HSE06 (partly with r2SCAN force constants) + T-matrix and Boltzmann transport predicts that Zr on Si's site in 3C-SiC (F-43m) (neutral, 1e20 defects/cm³) (remark: the same calculation in r2SCAN missed its lab check; may not be converged in the phonon mesh; from a small supercell, whose images affect the defect strongly) has a lattice thermal conductivity at 200 K of 283 W/(m K), a lattice thermal conductivity at 400 K of 172 W/(m K) and a lattice thermal conductivity at 600 K of 125 W/(m K).